Calculated properties

When a surface Al atom (bonded to 4 O, and to Cl of the adsorbate; 1.0 Å below the adsorbate-free surface's top heavy atom) beside intact adsorbed ZrCl4 on clean a-Al2O3 slab (adsorption density 0.90 nm⁻²) is calculated with r2SCAN+rVV10 (remark: one small patch, and a learned potential made the glass; at best metastable, as a reacted form is lower), the shortest Al-O bond distance is 1.76 Å, the longest Al–O bond length is 1.98 Å and the Al–Cl bond length to the adsorbate is 2.33 Å.